## Ba2IrO4 (I4/mmm)
r2SCAN meta-GGA results
DOS within ~0.4 eV of E_F: 0.456 states/eV per atom

## Zr₄TiNbN₆ (P3m1, No. 156), oxygen substituting for nitrogen (site 2 of 6), on 1 of 24 sublattice sites
r2SCAN meta-GGA results
remark: doubtful: the cells may differ in a second way, such as a distortion that only some of them made, so their differences needn't come from the stated change
DOS within ~0.4 eV of E_F: 0.356 states/eV per atom